First-principles data

At the PBE0@PBE level, C substituting for N in willemite-II Si3N4 [I-43d] (1 in 16) shows a calculated energy of the lowest unoccupied state relative to the highest occupied state of 2.974 eV, a net spin magnetisation per cell of 1 Bohr magnetons and a maximum site-projected spin moment of 0.222 Bohr magnetons. According to r²SCAN, a 2D form of orthorhombic BaZrTe6 [Amm2] (layer count 1) (remark: doubtful: it includes the strain energy of another functional's geometry) has an E_f of -0.77 eV/atom. At the GGA-PBEsol level, rhombohedral NaMoO2 [R-3m] shows a density of electronic states g(E) within roughly 0.2 eV on either side of the Fermi level of 0.268 states/eV per atom and an average electron speed at the Fermi level of 6.495 10⁵ m/s. At the HSE06+D3(BJ) level, GeAsSe [Pnna] shows a calculated minimum direct band gap of 2.095 eV.